Ta3Nb4Co6 in R-3m by r2SCAN meta-GGA -> DOS at E_F with SOC 0.90 per eV per atom, cohesive energy with SOC 5.94 eV per atom
V₂IrSi in Immm by r2SCAN meta-GGA -> DOS at E_F with SOC 0.57 per eV per atom, cohesive energy with SOC 5.68 eV per atom
Ca₂LaPt₃ in Cmmm by r2SCAN meta-GGA -> DOS at E_F with SOC 0.34 per eV per atom, cohesive energy with SOC 4.89 eV per atom
cubic inverse Heusler Mn₂RhSn by r2SCAN meta-GGA -> DOS at E_F with SOC 0.39 per eV per atom
Ti₄WRu₅ in P4/mmm by r2SCAN meta-GGA -> DOS at E_F with SOC 0.43 per eV per atom, cohesive energy with SOC 6.28 eV per atom
Cu₂Au₅In in I4/mmm by r2SCAN meta-GGA -> DOS at E_F with SOC 0.30 per eV per atom
MnHfN₂ in I4₁/amd by r2SCAN meta-GGA -> DOS at E_F with SOC 0.16 per eV per atom, cohesive energy with SOC 6.03 eV per atom
TaMoRh₆ in P4/mmm by r2SCAN meta-GGA -> DOS at E_F with SOC 0.58 per eV per atom
Mg₅PtAg₄ in P4/mmm by r2SCAN meta-GGA -> DOS at E_F with SOC 0.30 per eV per atom
Hf₂Mn₅AlB₂ in P4/mbm by r2SCAN meta-GGA -> DOS at E_F with SOC 0.51 per eV per atom, cohesive energy with SOC 4.79 eV per atom
Tl₂CrI₆ in Fm-3m by r2SCAN+U+rVV10 -> DOS at E_F with SOC 0.65 per eV per atom
Au8Zn3Ga2 in Cmmm by r2SCAN meta-GGA -> DOS at E_F with SOC 0.28 per eV per atom
Mg₂Pd₂Pt₃ in C2/m by r2SCAN meta-GGA -> DOS at E_F with SOC 0.59 per eV per atom
Hf₃Co₂Ir in P4/mmm by r2SCAN meta-GGA -> DOS at E_F with SOC 0.53 per eV per atom, cohesive energy with SOC 6.24 eV per atom
Ca₂Os₂Si₂C in C2/m by r2SCAN meta-GGA -> DOS at E_F with SOC 0.36 per eV per atom, cohesive energy with SOC 5.80 eV per atom
Dy2NiSn6 in Cmmm by r2SCAN meta-GGA -> DOS at E_F with SOC 0.32 per eV per atom